First-principles data

## a-SiO2 terminated by OH at an areal density of 4.1 nm⁻², band of the symmetric C-H stretch of CH3 bonded to C (mixed with the antisymmetric C-H stretch of CH3 bonded to N; one mode per cell) at the reacting site after the step O-H* + (O)2Hf(NEtMe)2* → (O)3Hf(NEtMe)* + HNEtMe (earlier: Hf(NEtMe)4 binds at O-H and loses NEtMe as HNEtMe, then the grafted group loses NEtMe as HNEtMe to another O-H), 1.5 nm² cell
PBEsol results
remark: one small patch, and a learned potential made the glass; the product may have lower forms
mean length of the stretching bonds: 1.103 Å